First-principles data

formula	case	theory	remark	position of the +1/0 charge transition level relative to the valence-band maximum of 4H-SiC [eV]	position of the 0/-1 charge transition level relative to the valence-band maximum of 4H-SiC [eV]
O vacancy near the interface of SiO2 on the ±c polar faces of 4H-SiC	0.7 Å into the amorphous SiO2 from interface 2, the C face, (000-1), of 4H-SiC against SiO2	HISS	one site in one model; one charge is only metastable; the same calculation in HSE06 missed its lab check	-0.26	4.42